Simulation summary

Formula	Symmetry	Method	Calculated minimum direct energy gap [eV]
GeAs2Te4	Cm, monoclinic	HSE06 hybrid DFT	0.70
Cu2BeSiSe4	I-42m, tetragonal	HSE06 hybrid DFT	1.74